Calculated properties

amorphous InGaZnO4 (cooled at 3 K/ps), O atom (bonded to 1 In, 1 Ga and 1 Zn; 3.18 Å from the defect) at an O vacancy (charge +2; the missing O was bonded to 3 In and 1 Zn; nearest metals In at 2.2 Å, In at 2.3 Å, In at 2.6 Å, Zn at 2.7 Å and Ga at 3.1 Å) by r2SCAN meta-GGA (remark: such values missed their lab check; a learned potential made the glass) → quadrupole coupling C_Q of ¹⁷O 4.34 MHz, field-gradient asymmetry η 0.33